Computed values

Within r²SCAN+rVV10 shifted to the HSE06 gap, Rb<sub>2</sub>GeOSe<sub>2</sub> (C2/m) is found to have an onset of direct absorption at 1 per μm of 3.58 eV, a theoretical onset above band gap of 0.27 eV, an onset of direct absorption at 10 per μm of 4.58 eV, a direct absorption at 589 nm of 0.00 per μm and an efficiency of an ideal solar cell 0.5 μm thick by direct absorption of 0.9 %.
Mo<sub>2</sub>MnBa<sub>3</sub>O<sub>9</sub> (C2) was studied in r²SCAN+U, where its theoretical band gap equals 0.6 eV.
Within r²SCAN+U, SnMn<sub>2</sub>O<sub>4</sub> (Pbam) is found to have a mean Bader charge (Mn) of 1.52 e, a mean Bader charge (Sn) of 2.53 e and a mean Bader charge (O) of -1.39 e.
calcite-type CrBO<sub>3</sub> was studied in r²SCAN+U shifted to the HSE06 gap, where its refractive index at 589 nm (across c) equals 2.04 and its refractive index at 589 nm (along c) equals 1.96.
Within r²SCAN+rVV10, Bi<sub>6</sub>In<sub>8</sub>Ca (R-3) is found to have a states at the Fermi level of 0.40 per eV per atom.
Within r2SCAN, W<sub>2</sub>VSi<sub>6</sub> (C222) is found to have a field gradient Vzz (V) of -2.11 ×10²¹ V/m², a field gradient's asymmetry (V) of 0.31, a quadrupole coupling size (V) of 2.65 MHz, a highest NQR line (V) of 0.563 MHz, a field gradient Vzz (W) of -8.79 ×10²¹ V/m² and a field gradient's asymmetry (W) of 0.09.
Within r²SCAN+U, FeCsAsF<sub>6</sub> (C2) is found to have a formation energy of -2.5 eV per atom.
Within r2SCAN, MnHf<sub>6</sub>Te<sub>2</sub> (P-62m) is found to have a mean field temperature of 766 K, a Curie Weiss temperature of 766 K and a magnon bandwidth of 336 meV.